{"compound": "intermetallic AuAg8", "space_group": "I4/mmm, tetragonal", "method": "DFT-r2SCAN", "average volume per atom [Å3/atom]": 17.3}
{"compound": "intermetallic CrAl3", "space_group": "I4/mmm, tetragonal", "method": "DFT-PBEsol", "bulk modulus B [GPa]": 117}